Calculated properties

crystal	space group	system	functional	result
HfSnSSe3	P3m1	P = 1.5 GPa	hybrid DFT (HSE06)	calculated min. direct gap 1.693 eV
Re3Ga	Fm-3m	on the lattice of Mn3Ga	DFT (r2SCAN)	average nearest-neighbor distance ⟨d_NN⟩ 2.666 Å; avg. NN distance at the Re site (8 neighbors) 2.666 Å